First-principles data

formula & symmetry & case & theory & remark & result \\
\hline
H-terminated Si(111) (one H per surface Si) after addition of 2.6 HCl per nm² & - & recoil ejection of H from the surface, kick along the outward normal to the H atom, which has 1 H-Si bond to the surface and lies 0.70 Å below the highest atom, 1.15 nm² cell at 0 K & r2SCAN molecular dynamics & not checked against measurements & outward kinetic energy left to the H once it has escaped (estimated after a recoil of 3.776 eV) 0.09 eV; outward kinetic energy left to the H once it has escaped (estimated after a recoil of 5.354 eV) 1.71 eV \\
α-quartz SiO$_{2}$ & - & O interstitial, charge -1, spin 1/2, about C1 symmetry, nucleus: Si with 5 O at 1.65 to 1.82 Å, 1.82 Å from the atom with the most spin & DD-PBE0 on HSE06 geometries & the isotropic part lacks core polarization & isotropic ²⁹Si hyperfine coupling a 66.6 MHz; axial ²⁹Si hyperfine coupling b (A∥ = a + 2b) -2.28 MHz \\
In in place of one Rh atom in the top plane of the stepped Rh(211) surface & - & - & r2SCAN+rVV10 on rescaled rev-vdW-DF2 geometries & the same calculation in rev-vdW-DF2 missed its lab check on pure metals; the slab may have a lower magnetic state & substitution energy (In taken from gaseous InH3 minus 3/2 H2, Rh returned to solid Rh) -4.25 eV; segregation energy (from the like site 4.5 Å deep, negative if this site is favored) -1.97 eV \\
the gas-phase dissociation ZnEt(iBu)⁺ → Zn(iBu) + C2H5⁺ & - & - & ωB97M-V//ωB97X-D3(BJ) & not checked against measurements & dissociation energy at 0 K 2.76 eV \\
amorphous In-Zn-O with In:Zn = 1:2 & - & O atom (bonded to 2 In and 2 Zn; 3.60 Å from the defect) at an O vacancy (charge 0; the missing O was bonded to 2 In and 2 Zn; nearest metals Zn at 1.7 Å, In at 1.8 Å, In at 2.1 Å, Zn at 2.9 Å and Zn at 3.5 Å) & HSE06 on r2SCAN geometries & such values missed their lab check; a learned potential made the glass; it may ionize in a larger cell & quadrupole coupling C_Q of ¹⁷O 2.67 MHz \\
gas-phase conversion of Al(CH$_{3}$)$_{3}$ to Al(HCOO)(CH$_{3}$)$_{2}$ via protonolysis by HCOOH with release of CH$_{4}$ & - & - & CCSD(T)//ωB97X-D3(BJ) & the same calculation in ωB97M-V missed its lab check on activation energies & activation enthalpy at 298 K (from separated reactants, singlet path) -73.7 kJ/mol \\
ceria (CeO$_{2}$) & Fm$\bar{3}$m & Mo replacing Ce & DD-RSH-CAM & - & distance from the Mo atom to its nearest neighbour, O (charge +2) 1.77 Å; displacement of the Mo atom from the lattice site (charge +2) 0.00 Å; distance from the Mo atom to its nearest neighbour, O (charge 0) 1.98 Å; displacement of the Mo atom from the lattice site (charge 0) 0.09 Å \\
Al + Ba system (two neutral atoms in free space) & - & lowest electronic state found, spin-unrestricted & scalar-relativistic r2SCAN & - & net number of unpaired spins (0.25 Å apart) 3; net number of unpaired spins (0.3 Å apart) 3; net number of unpaired spins (0.35 Å apart) 3; net number of unpaired spins (0.4 Å apart) 3; net number of unpaired spins (0.45 Å apart) 1; net number of unpaired spins (0.5 Å apart) 3 \\